At the LDA level, ordered PbS0.2Te0.8 (C2/m) (remark: doubtful: it includes the strain energy of another functional's geometry) shows a formation energy of -0.41 eV per atom.
According to optB88-vdW, W3TaSi5 (Cm) has a formation energy of -0.08 eV per atom.
According to LDA, Ga6P5As (Cm) (remark: doubtful: it includes the strain energy of another functional's geometry) has a formation energy of -0.24 eV per atom.
At the SevenNet-l3i5 (machine-learned potential) level, LiAg2As (Fm-3m) shows a formation energy of -0.18 eV per atom.
In the lab, ZrO2 (monoclinic, P21/c) shows a formation enthalpy of -261.5 kcal/mol (298 K). According to LAK, rutile-type ZrO2 (remark: doubtful: it includes the strain energy of another functional's geometry) has a formation energy of -3.77 eV per atom.
At the PBEsol level, Ca2SrP2O8 (R-3m) shows a formation energy of -2.98 eV per atom.
In the lab, NbO2 (P42/mnm) shows a formation enthalpy of -797 kJ/mol (rutile type). According to PBE, rutile NbO2 (remark: doubtful) has a formation energy of -2.54 eV per atom.
At the PET-OMat-S (machine-learned potential) level, Zr3TaC4 (R-3m) shows a formation energy of -0.88 eV per atom.